Computed values

| formula | space group | method | result |
|---|---|---|---|
| Zr4PdC2 | Cmcm | r²SCAN | zz component of the Pd electric-field-gradient tensor in its principal axis system -15.0 ×10²¹ V/m²; quadrupole asymmetry parameter for palladium 0.51; Pd quadrupolar coupling magnitude 240 MHz; highest nuclear quadrupole resonance frequency of palladium 68.8 MHz; zz component of the C electric-field-gradient tensor in its principal axis system 0.29 ×10²¹ V/m²; quadrupole asymmetry parameter for carbon 0.74 |
| orthorhombic Li3BaSr2BiSb2 | Amm2 | r²SCAN+rVV10 | zz component of the Sb electric-field-gradient tensor in its principal axis system -7.58 ×10²¹ V/m²; quadrupole asymmetry parameter for antimony 0.49; Sb quadrupolar coupling magnitude 99.5 MHz; highest nuclear quadrupole resonance frequency of antimony 28.6 MHz |
| triclinic C16H20Mo6N6O22Zn | P-1 | r²SCAN+rVV10 | zz component of the Zn electric-field-gradient tensor in its principal axis system -1.53 ×10²¹ V/m²; quadrupole asymmetry parameter for zinc 0.95; Zn quadrupolar coupling magnitude 4.52 MHz; highest nuclear quadrupole resonance frequency of zinc 1.21 MHz |
| A15 W3Si | - | r²SCAN | zz component of the W electric-field-gradient tensor in its principal axis system -6.95 ×10²¹ V/m²; quadrupole asymmetry parameter for tungsten 0.00; zz component of the Si electric-field-gradient tensor in its principal axis system 0.00 ×10²¹ V/m² |